Computed values

With LAK + Boltzmann transport with a constant mean free path, we obtain for Cs$_{2}$AgAuCl$_{6}$ (Fm-3m) (r2SCAN structure) (remark: not checked against measurements; without dispersion, so weakly bound layers or chains may lie too far apart) a transverse ordinary magnetoresistance Δρ/ρ$_{0}$ (three-axis mean, B × mean free path = 100 T·nm) of 2.3 %, a transverse ordinary magnetoresistance Δρ/ρ$_{0}$ (three-axis mean, B × mean free path = 1000 T·nm) of 46 %, a longitudinal orbital magnetoresistance Δρ/ρ at Bℓ = 100 T nm, averaged over three axes of 0.57 % and a longitudinal orbital magnetoresistance Δρ/ρ at Bℓ = 1000 T nm, averaged over three axes of 8.9 %.
Calculations on Zr$_{2}$TlC (P6$_{3}$/mmc) (r2SCAN structure) with r2SCAN + Boltzmann transport with a constant mean free path (remark: not checked against measurements) yield a transverse ordinary magnetoresistance Δρ/ρ$_{0}$ (three-axis mean, B × mean free path = 100 T·nm) of 2.2 %, a transverse ordinary magnetoresistance Δρ/ρ$_{0}$ (three-axis mean, B × mean free path = 1000 T·nm) of 44 %, a longitudinal orbital magnetoresistance Δρ/ρ at Bℓ = 100 T nm, averaged over three axes of 0.48 % and a longitudinal orbital magnetoresistance Δρ/ρ at Bℓ = 1000 T nm, averaged over three axes of 7.5 %.
With PBEsol + Boltzmann transport with a constant mean free path, we obtain for Re$_{3}$P$_{4}$ (C2/m) (r2SCAN structure, axes b < c < a) (remark: not checked against measurements) a transverse ordinary magnetoresistance Δρ/ρ$_{0}$ (three-axis mean, B × mean free path = 100 T·nm) of 1.4 %, a transverse ordinary magnetoresistance Δρ/ρ$_{0}$ (three-axis mean, B × mean free path = 1000 T·nm) of 34 %, a longitudinal orbital magnetoresistance Δρ/ρ at Bℓ = 100 T nm, averaged over three axes of 0.96 % and a longitudinal orbital magnetoresistance Δρ/ρ at Bℓ = 1000 T nm, averaged over three axes of 24 %.
With HSE06 + Boltzmann transport with a constant mean free path, we obtain for SrPt2 (Fd-3m) (r2SCAN structure) (remark: not checked against measurements) a transverse ordinary magnetoresistance Δρ/ρ$_{0}$ (three-axis mean, B × mean free path = 100 T·nm) of 1.3 %, a transverse ordinary magnetoresistance Δρ/ρ$_{0}$ (three-axis mean, B × mean free path = 1000 T·nm) of 55 %, a longitudinal orbital magnetoresistance Δρ/ρ at Bℓ = 100 T nm, averaged over three axes of 0.66 % and a longitudinal orbital magnetoresistance Δρ/ρ at Bℓ = 1000 T nm, averaged over three axes of 18 %.
With r2SCAN+SOC + Boltzmann transport with a constant mean free path, we obtain for Li$_{2}$PtSb (F-43m) (r2SCAN structure) (remark: not checked against measurements) a transverse ordinary magnetoresistance Δρ/ρ$_{0}$ (three-axis mean, B × mean free path = 100 T·nm) of 0.47 %, a transverse ordinary magnetoresistance Δρ/ρ$_{0}$ (three-axis mean, B × mean free path = 1000 T·nm) of 18 %, a longitudinal orbital magnetoresistance Δρ/ρ at Bℓ = 100 T nm, averaged over three axes of 0.41 % and a longitudinal orbital magnetoresistance Δρ/ρ at Bℓ = 1000 T nm, averaged over three axes of 12 %.
With r2SCAN+SOC + Boltzmann transport with a constant mean free path, we obtain for rock-salt YP (r2SCAN structure) (remark: not checked against measurements) a transverse ordinary magnetoresistance Δρ/ρ$_{0}$ (three-axis mean, B × mean free path = 100 T·nm) of 2.5 %, a transverse ordinary magnetoresistance Δρ/ρ$_{0}$ (three-axis mean, B × mean free path = 1000 T·nm) of 130 %, a longitudinal orbital magnetoresistance Δρ/ρ at Bℓ = 100 T nm, averaged over three axes of 0.14 % and a longitudinal orbital magnetoresistance Δρ/ρ at Bℓ = 1000 T nm, averaged over three axes of 1.5 %.
With LAK + Boltzmann transport with a constant mean free path, we obtain for Lu$_{3}$Cu$_{4}$Si$_{4}$ (Immm) (r2SCAN structure, axes a < b < c) (remark: not checked against measurements) a transverse ordinary magnetoresistance Δρ/ρ$_{0}$ (three-axis mean, B × mean free path = 100 T·nm) of 1.4 %, a transverse ordinary magnetoresistance Δρ/ρ$_{0}$ (three-axis mean, B × mean free path = 1000 T·nm) of 36 %, a longitudinal orbital magnetoresistance Δρ/ρ at Bℓ = 100 T nm, averaged over three axes of 0.44 % and a longitudinal orbital magnetoresistance Δρ/ρ at Bℓ = 1000 T nm, averaged over three axes of 6.9 %.
With LAK + Boltzmann transport with a constant mean free path, we obtain for Ru$_{2}$P (Pnma) (r2SCAN structure, axes b < a < c) (remark: not checked against measurements) a transverse ordinary magnetoresistance Δρ/ρ$_{0}$ (three-axis mean, B × mean free path = 100 T·nm) of 2.9 %, a transverse ordinary magnetoresistance Δρ/ρ$_{0}$ (three-axis mean, B × mean free path = 1000 T·nm) of 71 %, a longitudinal orbital magnetoresistance Δρ/ρ at Bℓ = 100 T nm, averaged over three axes of 1.4 % and a longitudinal orbital magnetoresistance Δρ/ρ at Bℓ = 1000 T nm, averaged over three axes of 19 %.